Computed values

LAK on r2SCAN geometries gives an O atom (bonded to 2 In and 1 Ga; 3.77 Å from the defect) at an O vacancy holding one H (charge +1; as H on metal; the missing O was bonded to 1 In, 1 Ga and 1 Zn; nearest metals Ga at 2.0 Å, In at 2.3 Å, Zn at 2.5 Å, Ga at 2.8 Å and Ga at 3.2 Å) in amorphous InGaZnO4 (remark: such values missed their lab check; a learned potential made the glass; the sign means little, as η is near 1) an electric quadrupole coupling constant C_Q of the O-17 nucleus of -4.36 MHz.